DFT results

| crystal | case | method | remark | bond length Cl-B [Å] | height above the adsorbate-free surface's top heavy atom [Å] |
|---|---|---|---|---|---|
| a-InGaZnO4 (6.9 OH/nm²) | Cl atom (in BCl; bonded to B) of the adsorbed product of the step O-H* + O-BCl2* → (O)2BCl* + HCl (earlier: BCl3 binds at O-H and loses Cl as HCl), coverage 0.86 per nm² | r²SCAN+rVV10 | one small patch, and a learned potential made the glass; the surface is metastable, as it has a lower form; the product may have lower forms | 1.83 | 1.5 |